* gas-phase reaction Sn(OiPr)4 + NH3 → Sn(NH2)(OiPr)3 + iPrOH: ωB97M(2)//PBE0-D3(BJ) (remark: not checked against measurements; the saddle lies below the separated products; the barrier from the reactants' complex may be much higher) single-step enthalpy barrier at 298 K from separated reactants 15.5 kJ mol⁻¹
* gas-phase reaction MoCl6 + NH3 → MoCl5(NH2) + HCl: CCSD(T)//PBE0-D3(BJ) (remark: not checked against measurements; the barrier from the reactants' complex may be much higher) single-step enthalpy barrier at 298 K from separated reactants 53.0 kJ mol⁻¹
* gas-phase reaction Se(SiMe3)2 + NH3 → Se(SiMe3)(NH2) + SiHMe3: PBE0-D3(BJ) (remark: not checked against measurements; a lower saddle may have been missed; the barrier from the reactants' complex may be much higher) single-step enthalpy barrier at 298 K from separated reactants 371.0 kJ mol⁻¹, ΔS_act at 298 K, 1 bar (one step, reactants at infinite separation) -123 J/(mol K)
* gas-phase reaction Si(NEtMe)(OMe)3 → Si(NHMe)(OMe)3 + C2H4: r2SCAN-D4//PBE0-D3(BJ) (remark: not checked against measurements) ΔH‡ (298 K), one step 277.0 kJ mol⁻¹
* gas-phase reaction In(OMe)3 → InH(OMe)2 + HCHO: PBE0-D3(BJ) (remark: not checked against measurements) ΔH‡ (298 K), one step 129.9 kJ mol⁻¹, single-step entropy of activation, ΔS‡, at 298 K and 1 bar -15 J/(mol K)
* gas-phase reaction Ga(nBu)Cl2 → GaHCl2 + C4H8, C4H8: 1-butene: ωB97M-V//PBE0-D3(BJ) (remark: this method missed its lab check) ΔH‡ (298 K), one step 176.1 kJ mol⁻¹, one-step free-energy barrier, ΔG‡, at T = 298 K and p = 1 bar 178 kJ mol⁻¹, one-step free-energy barrier, ΔG‡, at T = 500 K and p = 1 bar 179 kJ mol⁻¹, one-step free-energy barrier, ΔG‡, at T = 700 K and p = 1 bar 180 kJ mol⁻¹
* gas-phase reaction MoOCl4 + HF → MoOFCl3 + HCl: PBE0-D3(BJ) (remark: not checked against measurements; the barrier from the reactants' complex may be much higher) single-step enthalpy barrier at 298 K from separated reactants 26.5 kJ mol⁻¹, ΔS_act at 298 K, 1 bar (one step, reactants at infinite separation) -141 J/(mol K)
* the gas-phase silylation Ni(CH2CHCH2)Cp + SiH2Cl2 → Ni(SiHCl2)Cp + CH3CHCH2: r2SCAN-D4//ωB97X-D3(BJ) (remark: not checked against measurements; the saddle lies below the separated products; part of the path wasn't followed, so the barrier may be higher) enthalpy barrier at 298 K with respect to the free reactants on the singlet potential energy surface 32.8 kJ mol⁻¹
* gas-phase reaction GeMe3(NHiPr) → GeMe3(NH2) + propene: ωB97M(2)//PBE0-D3(BJ) (remark: not checked against measurements) ΔH‡ (298 K), one step 270.1 kJ mol⁻¹
* the gas-phase reaction Zr(nBu)(NMe2)3 → ZrH(NMe2)3 + C4H8, C4H8: 1-butene: CCSD(T)//PBE0-D3(BJ) (remark: not checked against measurements) ΔH‡ (298 K), one step 126.4 kJ mol⁻¹
* gas-phase abstraction Cu(iPr-amd) + CH3 → Cu(CH3CH(CH3)NC(CH2)NCH(CH3)CH3) + CH4, iPr-amd: N,N'-diisopropylacetamidinate: ωB97M-V//ωB97X-D3(BJ) (remark: this method missed its lab check on activation energies) activation enthalpy at 298 K relative to the separated reactants on the doublet surface 41.3 kJ mol⁻¹
* gas-phase reaction MoH2Cp2 + SiF(OSiH3)3 → MoHCp2F + SiH(OSiH3)3, second reactant: a molecular model of a fluoride; surface modeled: silica: PW6B95-D3(BJ)//ωB97X-D3(BJ) (remark: not checked against measurements) enthalpy barrier at 298 K with respect to the free reactants on the singlet potential energy surface 163.1 kJ mol⁻¹
* gas-phase reaction Bi(OiPr)3 → BiH(OiPr)2 + Me2CO: PBE0-D3(BJ) (remark: not checked against measurements) ΔH‡ (298 K), one step 139.3 kJ mol⁻¹, single-step entropy of activation, ΔS‡, at 298 K and 1 bar 7 J/(mol K)
* gas-phase reaction SiCl4 + CH3CH(CH3)OH → SiCl3OCH(CH3)2 + HCl: PBE0-D3(BJ)//ωB97X-D3(BJ) (remark: the same calculation in ωB97M-V missed its lab check on activation energies; part of the path wasn't followed, so the barrier may be higher) enthalpy barrier at 298 K with respect to the free reactants on the singlet potential energy surface 50.1 kJ mol⁻¹
* gas-phase reaction Ti(NMe2)3(NiPr2) → TiH(NMe2)3 + iPrN=CMe2: ωB97M(2)//PBE0-D3(BJ) (remark: not checked against measurements) ΔH‡ (298 K), one step 175.8 kJ mol⁻¹
* the gas-phase silylation SiHCl3 + Si2Cl6 → SiHCl2SiCl3 + SiCl4: PW6B95-D3(BJ)//ωB97X-D3(BJ) (remark: not checked against measurements) enthalpy barrier at 298 K with respect to the free reactants on the singlet potential energy surface 270.9 kJ mol⁻¹
* the gas-phase reaction Ta(NtBu)(NMe2)3 → Ta(NtBu)H(NMe2)2 + MeN=CH2: CCSD(T)//PBE0-D3(BJ) (remark: not checked against measurements; the saddle lies below the separated products) ΔH‡ (298 K), one step 180.9 kJ mol⁻¹
* the gas-phase reaction Si(CH3)3(OC(CF3)(CHC(CF3)(O))) → Hhfac + Si(CH2)(CH3)2, Hhfac: hexafluoroacetylacetone (enol): ωB97M(2)//ωB97M-V (remark: the same calculation in ωB97M-V missed its lab check on main-group barriers) enthalpy of activation at 298 K for a single step 298.6 kJ mol⁻¹
* gas-phase reaction HfI4 + H2S → HfI3(SH) + HI: ωB97M(2)//PBE0-D3(BJ) (remark: not checked against measurements; the barrier from the reactants' complex may be much higher) single-step enthalpy barrier at 298 K from separated reactants 74.3 kJ mol⁻¹
* gas-phase protolysis Ru(C2H5)Cp(CO)2 + HCOOH → Ru(C2H5)(HCOO)(CO)2 + CpH: r2SCAN-D4//ωB97X-D3(BJ) (ωB97X-V for some structures) (remark: the same calculation in ωB97M-V missed its lab check on activation energies) enthalpy barrier at 298 K with respect to the free reactants on the singlet potential energy surface 94.9 kJ mol⁻¹
* gas-phase reaction Ru(allyl)2(cod) + H2 → Ru(allyl)H(cod) + propene, cod: 1,5-cyclooctadiene: ωB97M-V//PBE0-D3(BJ) (remark: not checked against measurements; oxidative addition wasn't searched) single-step enthalpy barrier at 298 K from separated reactants 111.2 kJ mol⁻¹, ΔG^‡ at 298 K, 1 bar for one step, referenced to isolated reactants 139 kJ mol⁻¹, ΔG^‡ at 500 K, 1 bar for one step, referenced to isolated reactants 161 kJ mol⁻¹, ΔG^‡ at 700 K, 1 bar for one step, referenced to isolated reactants 184 kJ mol⁻¹
* the gas-phase addition MoO2Cl2 + H2 → Mo(OH)2Cl2: PW6B95-D3(BJ)//ωB97X-D3(BJ) (remark: not checked against measurements) enthalpy barrier at 298 K with respect to the free reactants on the singlet potential energy surface 205.5 kJ mol⁻¹
* gas-phase reaction Ir(CH2CHCH2)(CO)3 + HCOOH → Ir(HCOO)(CO)3 + CH3CHCH2: PW6B95-D3(BJ)//ωB97X-D3(BJ) (remark: the same calculation in ωB97M-V missed its lab check on activation energies) enthalpy barrier at 298 K with respect to the free reactants on the singlet potential energy surface 98.0 kJ mol⁻¹
* gas-phase reaction GaH2(NMe2) → GaH + HNMe2: CCSD(T)//PBE0-D3(BJ) (remark: not checked against measurements) ΔH‡ (298 K), one step 241.5 kJ mol⁻¹
* gas-phase reaction Al(tBu)3 + H2O → Al(tBu)2(OH) + isobutane: CCSD(T)//PBE0-D3(BJ) (remark: not checked against measurements; the reactants first form a complex; the barrier from the reactants' complex may be much higher) single-step enthalpy barrier at 298 K from separated reactants -15.7 kJ mol⁻¹
* gas-phase reaction Hacac → CH3C(O)CHCCH2 + H2O, Hacac: acetylacetone (enol): r2SCAN-D4//PBE0-D3(BJ) (remark: the same calculation in ωB97M-V missed its lab check on main-group barriers) enthalpy of activation at 298 K for a single step 367.6 kJ mol⁻¹
* gas-phase reaction Ti(NEtMe)(OMe)3 → TiH(OMe)3 + MeN=CHMe: ωB97M(2)//PBE0-D3(BJ) (remark: not checked against measurements) ΔH‡ (298 K), one step 175.1 kJ mol⁻¹
* gas-phase reaction Zn(C2H5)2 + N2H4 → Zn(NH2NH)(C2H5) + C2H6: CCSD(T)//ωB97X-D3(BJ) (remark: the same calculation in ωB97M-V missed its lab check on activation energies; its basis overbinds saddles with such heavy atoms, so the barrier is probably too low) enthalpy barrier at 298 K with respect to the free reactants on the singlet potential energy surface 89.7 kJ mol⁻¹
* the gas-phase reaction GaMe2(NiPr2) → GaHMe2 + iPrN=CMe2: CCSD(T)//PBE0-D3(BJ) (remark: not checked against measurements) ΔH‡ (298 K), one step 137.8 kJ mol⁻¹
* gas-phase reaction Si(NMe2)3(OMe) → SiH(NMe2)3 + HCHO: ωB97M(2)//PBE0-D3(BJ) (remark: not checked against measurements) ΔH‡ (298 K), one step 313.1 kJ mol⁻¹
* gas-phase protolysis Ru(CH3)Cp(CO)2 + HI → RuCpI(CO)2 + CH4: PW6B95-D3(BJ)//ωB97X-D3(BJ) (remark: the same calculation in ωB97M-V missed its lab check on activation energies) enthalpy barrier at 298 K with respect to the free reactants on the singlet potential energy surface 65.1 kJ mol⁻¹
* the gas-phase reaction HfI4 + Si(OH)(OSiH3)3 → Hf(OH)I3 + SiI(OSiH3)3, second reactant: a molecular model of a lone silanol; surface modeled: silica: PBE0-D3(BJ)//ωB97X-D3(BJ) (remark: not checked against measurements; the saddle lies below the separated products; another of the model's groups binds in the highest saddle, which may lie too low) enthalpy barrier at 298 K with respect to the free reactants on the singlet potential energy surface 17.2 kJ mol⁻¹